Calculated properties

CaMnGeO4 in Pnma, gap: HSE06, wavelength: 589, thickness: 500
functional: r2SCAN+U with independent particles and HSE06's gap, at long wavelengths
index of refraction n(λ → ∞) at the independent-particle level: 1.78
IPA birefringence Δn(0) in the static limit: 0.058

βII-Li2CoSiO4, gap: HSE06, wavelength: 589, thickness: 500
functional: r2SCAN+U with independent particles and HSE06's gap, at long wavelengths
index of refraction n(λ → ∞) at the independent-particle level: 1.68
IPA birefringence Δn(0) in the static limit: 0.023

Mg7CdZn8Si16As32 in I-4, gap: own, wavelength: 589, thickness: 500
functional: r2SCAN with independent particles and r2SCANh's gap, at long wavelengths
index of refraction n(λ → ∞) at the independent-particle level: 3.07
IPA birefringence Δn(0) in the static limit: 0.019

Sb16Se21S3 in P-1, gap: HSE06, wavelength: 589, thickness: 500
functional: r2SCAN+rVV10 with independent particles and HSE06's gap, at long wavelengths
index of refraction n(λ → ∞) at the independent-particle level: 3.79
IPA birefringence Δn(0) in the static limit: 0.632

orthorhombic ZnAs, gap: HSE06, wavelength: 589, thickness: 500
functional: r2SCAN with independent particles and HSE06's gap, at long wavelengths
index of refraction n(λ → ∞) at the independent-particle level: 3.86
IPA birefringence Δn(0) in the static limit: 0.324